Computed values

Crystal	Space group	System	Functional	Remark	Result
SrSi7P10	P1	Se substituting for P (site 3 of 10), 1 in 20	hybrid DFT (HSE06)	doubtful: it includes the strain energy of another functional's geometry	substitutional energy 0.83 eV
LiVN$_{2}$	I$\bar{4}$2d	Vac$_{Li}^{0}$ defect, 40 atoms/cell	DFT (r2SCAN)	-	computed widest DOS gap near the Fermi level E$_{F}$ 1.531 eV; computed ε(lowest unoccupied) − ε(highest occupied) 0.000 eV
La$_{2}$ZrPd$_{9}$	P4/mmm	Pd$_{i}^{0}$ defect, 24 atoms/cell	DFT (PBEsol)	-	density of states within about 0.4 eV of the Fermi energy 0.238 states/eV per atom
RbCdCrCl6	P312	Ti substituting for Cr, 1 in 6	GAM	doubtful	computed widest DOS gap near the Fermi level E$_{F}$ 1.669 eV
CdAl4As4Se	Cm	-	TM	-	cell volume per atom 23.5 Å^3/atom
ZrFeRhGa	F-43m	(110) surface, 6.5 Å film	PBEsol+DMFT	-	maximum PM-phase persistent d-shell moment 1.841 μ_B; largest unscreened (instantaneous) d-shell local moment 2.343 μ_B; quasiparticle mass renormalisation 2.890
Cd$_{7}$HgS$_{7}$Se	R3m	V$_{S}^{0}$ defect (site 1 of 7), 48 atoms/cell	hybrid DFT (HSE06)	-	average nearest-neighbor outward relaxation at the defect site -0.259 Å; maximum host-atom displacement 0.588 Å
PdF$_{4}$	-	(100) surface slab, with a thickness of about 12 Å	vdW-DF3-opt2	-	IP 8.88 eV
SiS$_{2}$	P2$_{1}$/c	Bi$_{S}$ defect (site 2 of 2), sublattice concentration 1/24	rVV10	-	computed ε(lowest unoccupied) − ε(highest occupied) 0.413 eV
D022 NbAl3	I4/mmm	-	r2SCAN-L	-	density of states within about 0.4 eV of the Fermi energy 0.173 states/eV per atom
CaY2Se4	P2/m	Bi substituting for Se (4-fold site), 1 in 16	evGW0@r2SCAN	doubtful	computed widest DOS gap near the Fermi level E$_{F}$ 1.076 eV; computed ε(lowest unoccupied) − ε(highest occupied) 1.076 eV
RuCo2Cu4Au2	Immm	-	DFT (PBEsol)	-	density of states within about 0.4 eV of the Fermi energy 1.042 states/eV per atom; DOS spin polarization near E$_{F}$ -52.29 %; maximum atom-resolved spin moment 1.674 μ_B
(11$\bar{2}$0) NaNdSe$_{2}$ surface	R$\bar{3}$m	6.3 Å thick film	DFT (PBEsol)	-	mean NN distance 2.843 Å; z$_{max}$ − z$_{min}$ of the slab's atomic positions 4.208 Å; shortest nearest-neighbor distance 2.795 Å
Ba$_{6}$IrPt$_{2}$	R$\bar{3}$	Ag$_{Ir}$ defect, sublattice concentration 1/4	hybrid DFT (HSE06)	-	density of states within about 0.4 eV of the Fermi energy 0.564 states/eV per atom
orthorhombic LaTiO$_{3}$	Pnma	Br$_{O}$ defect (4-fold site), sublattice concentration 1/24	PBEsol+U	-	density of states within about 0.4 eV of the Fermi energy 0.488 states/eV per atom
(11$\bar{2}$0) SrLaPt$_{2}$As$_{2}$ surface	P$\bar{3}$m1	4.3 Å thick film	hybrid DFT (HSE06)	-	computed VBM–CBM gap 0.00 eV